Simulation summary

At the r²SCAN level, chalcopyrite AgGaS₂ [#122] (uniaxially strained by +2% along [100]) shows an energy relative to the unstrained cell of 1.041 meV/atom and a uniaxial stress, positive in tension of 0.818 GPa.